* VMoNi14 (Imm2): WC (remark: doubtful: it includes the strain energy of another functional's geometry) heat of formation -0.1 eV per atom
* ordered Ta0.8Nb0.2 (No. 87), (001) face, 6.6 Å thin film: DFT-PBEsol vacuum work function 3.9 eV
* Cu5Pt3 (No. 166), Co_{Pt} defect, site fraction 1/12: DFT (r2SCAN) DOS near E_F (about ±0.4 eV) 0.472 states/eV per atom, spin polarisation in the vicinity of the Fermi level -5.58 %, largest on-site spin moment 1.999 μ_B
* ScCsGeBr6 (No. 149), (11-20) face, 10.5 Å thin film: DFT (r2SCAN) mean nearest-neighbour distance 2.694 Å, vertical distance between the film's topmost and bottommost nuclei 10.67 Å, shortest interatomic contact 2.450 Å
* Rh2YLaGe4 (No. 12), Ge_{i}[0] defect, cell size N_atoms = 32: DFT-PBEsol DOS near E_F (about ±0.4 eV) 0.357 states/eV per atom
* Pt3VSe5Te3 (No. 156), Bi_{Pt} defect (site 3 of 3), site fraction 1/9: SevenNet-l3i5 (machine-learned potential) (remark: doubtful: it includes the strain energy of another functional's geometry) substitutional energy 1.0 eV
* ordered Hg0.25Zn0.75Se (No. 156), (11-20) face, 10.1 Å thin film: HISS ionization energy 6.4 eV
* ZnAg2Sc (No. 63), (001) face, 9.2 Å thin film: DFT (r2SCAN) mean nearest-neighbour distance 2.797 Å, vertical distance between the film's topmost and bottommost nuclei 7.040 Å, shortest interatomic contact 2.756 Å
* W5Ta (No. 12): DFT-PBEsol volume per atom 16 Å³/atom
* Na2CrO4 (I-42m), (100) surface, 8.3 Å film: WC CBM depth below vacuum 3.8 eV
* Ir2CuZn5 (I4/mmm), neutral Ir-on-Cu antisite, 32-atom cell, from the pure elements: vdW-DF-C09 (remark: doubtful: it includes the strain energy of another functional's geometry) formation energy E_f 0.1 eV
* Zr2Sn (P4/nmm), (100) surface, 8.1 Å film: DFT (r2SCAN) vacuum work function 3.8 eV
* SrLa5Ag6 (Cmmm), (010) surface, 8.0 Å film: hybrid DFT (HSE06) calculated E_gap 0.0 eV
* Zn3YMg3 (No. 176), V_{Y}[0] defect, 28-site supercell, all Δμ = 0 relative to the elemental phases: DFT-PBEsol formation energy E_f 2.1 eV
* Y6As2P3Bi (C2): PET-OMAD-S (machine-learned potential) VRH shear modulus G 48.51 GPa, aggregate Young's modulus Y (VRH) 121.2 GPa, ω_max(Γ) of the simulation cell 288.6 cm⁻¹, alloy formation enthalpy from the C2/m parent compounds Y6As5Bi and Y6P5Bi 3.328 meV atom⁻¹, ν (Hill average) 0.249, longitudinal acoustic velocity (polycrystalline average) 5.042 km s⁻¹
* HfSeH2 (No. 166), sheet, 3-layer slab: HSE06+D3 calculated minimum direct band gap 1.587 eV, hole conductivity effective mass (directional harmonic mean) 0.440 m0
* Mo9Nb3S6AsSe17 (No. 157): r2SCAN+D3(BJ) DOS near E_F (about ±0.4 eV) 0.319 states/eV per atom
* ordered Sc3SiTe1.5Se0.5 (No. 2), V_{Te}[0] defect (site 1 of 2), 36-site supercell, all Δμ = 0 relative to the elemental phases: DFT (r2SCAN) formation energy E_f 3.8 eV
* Pt3Ti3Ge2Si (No. 189): PET-OMat-S (machine-learned potential) incompressibility 171 GPa
* Ni2TaTiSi2 (No. 38), V_{Ti}[0] defect, 24-site supercell, all Δμ = 0 relative to the elemental phases: MACE-MPA-0 (machine-learned potential) (remark: doubtful: it relaxed to a cell whose proportions differ from the given one's by over 8%) formation energy E_f 2.0 eV
* Cd2MgSSe2 (No. 156): r2SCAN-L electron band mass 0.23 m0
* HgCd4MgTe6 (No. 8), V_{Cd}[0] defect (site 3 of 4), 36-site supercell, all Δμ = 0 relative to the elemental phases: DFT (r2SCAN) formation energy E_f 3.0 eV
* PbInClI2 (No. 63), sheet, 3-layer slab: r2SCAN+rVV10 electron band mass 0.45 m0
* MoGeSi (No. 129), (100) face, 5.1 Å thin film: HISS (remark: doubtful: it includes the strain energy of another functional's geometry) E_surf 2.3 J/m²